crystal & space group & system & theory & average volume per atom [Å3/atom] \\
\hline
Zn$_2$SnGeP$_4$ & #5 & I-4 order & r²SCAN & 21.2 \\
RbNbBr3 & P63/mmc & - & PET-OMat-S (machine-learned potential) & 31.9 \\